{"compound": "rutile SnO2", "system": "Re on Sn's site, charge +2, spin 1/2, about D2h symmetry, nucleus: Sn with 6 O at 2.04 to 2.14 Å, 3.22 Å from the atom with the most spin, mean of 2 alike", "method": "PBEsol on HSE06 geometries", "remark": "the isotropic part lacks core polarization", "Fermi contact term of the ¹¹⁹Sn hyperfine interaction [MHz]": -1487, "anisotropic ¹¹⁹Sn hyperfine coupling constant b (A∥ = a + 2b) [MHz]": -24.2}